Simulation summary

Task: estimate the DFT (r2SCAN) result for Li2BaCdAs2 (P2/m).
Answer: net magnetic moment 0.00 μB per atom

Task: estimate the DFT (r2SCAN) result for GdOF (R-3m).
Answer: net magnetic moment 0.00 μB per atom